Computed values

Si2CN4 (#41), C-site Ir (IrC), with the pure elements as reservoirs
functional: r2SCAN with HSE06 band edges
remark: not converged with the cell's size; not checked against measurements
defect formation energy at mid-gap: 4.86 eV
defect charge state q (EF at midgap): -1 e

hexagonal La2O3 (#164), F-vacancy pair (FO–VO), charge -2, spin 3/2, on the O site with 6 La at a mean 2.73 Å and the O site with 4 La at a mean 2.39 Å, about Cs symmetry, nucleus: La with 6 O at 2.40 to 3.05 Å, 3.76 Å from the atom with the most spin
functional: DD-PBE0 on HSE06 geometries
remark: the ground state is unsure
net spin within the atom's Voronoi cell: 0.358 electrons